Simulation summary

Compound; Space group; System; Method; Remark; Result
monoclinic ZnIn2Te2; P2_1/m, #11; -; LDA; doubtful: it includes the strain energy of another functional's geometry; formation enthalpy -0.1 eV atom⁻¹
monoclinic FeSbO4 (iron antimonate); C2, #5; -; HSE06; -; largest atomic spin magnetic moment 4.136 μB
BaSrIrMg; R3m; +1.2% biaxial strain in the (0001) plane; r²SCAN; doubtful; average Fermi velocity 3.543 10⁵ m/s
rhombohedral SnIn2PtO6; R3, #146; constrained to the NiIn2SnO6 lattice; HSE06; -; computed bandgap energy 0.0 eV
orthorhombic CrZr4CN4; Imm2, #44; -; MACE-MPA-0 (machine-learned potential); -; minimum optical phonon frequency ω_min at the Γ point (imaginary modes negative) 95.20 cm^-1
MgNiPI; Pmm2; -; r²SCAN; -; "density of electronic states g(E) within roughly 0.2 eV on either side of the Fermi level 0.808 states/eV per atom; average Fermi velocity 3.254 10⁵ m/s"
ZrMn6GaPb5; P-6m2; -; PBEsol+DMFT; not the ground state; "largest screened d-shell local moment in the paramagnetic phase 2.758 μB; largest instantaneous d-shell magnetic moment 3.134 μB"
Ca3OTe2; P-3m1; -; rSCAN; -; hole effective mass (harmonic mean over directions) 0.374 mₑ